a (001) superlattice of perovskite SrTiO3 and SrZrO3, 2 and 2 cation planes in turn, stress-free, space group Pmc21, pseudocubic axes a ≤ b, single domain at 0 K and fixed strain
functional: LDA
remark: the same calculation in r2SCAN+rVV10 missed its lab check; the cell is polar, so this may be a frozen ferroelectric's response; omits the quantum motion that keeps real SrTiO3 non-polar
relative permittivity perpendicular to the layers, evaluated between ±1 MV/cm: 53.3
induced polarization perpendicular to the layers at E = 1 MV/cm: 4.63 μC/cm2
energy stored per unit volume at 1 MV/cm along the layer normal: 2.31 J/cm³

the gas-phase ligand exchange MoHCp(CO)3 + SiH2Cl2 → MoCpCl(CO)3 + SiH3Cl
functional: ωB97M-V//ωB97X-D3(BJ)
Eckart tunnelling correction κ for the highest-energy TS at 100 °C: 1
Eckart tunnelling correction κ for the highest-energy TS at 200 °C: 1
Eckart tunnelling correction κ for the highest-energy TS at 300 °C: 1
Eckart tunnelling correction κ for the highest-energy TS at 400 °C: 1